Within r²SCAN, B on Si's site next to interstitial Na in α-quartz SiO2 [P3221] (charge +1, C1 symmetry, atom: the defect's B, with 3 O as neighbours) is found to have a highest single-atom vibrational wavenumber with all other atoms frozen of 1179 1/cm, a ν̃_E (intermediate-stiffness axis, all other atoms fixed) of 1051 1/cm and an Einstein wavenumber along the softest principal axis (all other atoms fixed) of 568 1/cm.
Within r²SCAN, the point defect C_i in diamond cubic Si [Fd-3m, no. 227] (charge +1, C2v symmetry, atom: the defect's C, with 3 Si as neighbours) is found to have a highest single-atom vibrational wavenumber with all other atoms frozen of 777 1/cm, a ν̃_E (intermediate-stiffness axis, all other atoms fixed) of 762 1/cm and an Einstein wavenumber along the softest principal axis (all other atoms fixed) of 295 1/cm.
A nearest-neighbor N_C–F_C pair in 4H-SiC [P6_3mc, no. 186] (4H polytype, charge 0, C1 symmetry, atom: the defect's N, with 3 Si as neighbours) was studied in PBEsol at r²SCAN's lattice, where its highest single-atom vibrational wavenumber with all other atoms frozen equals 797 1/cm.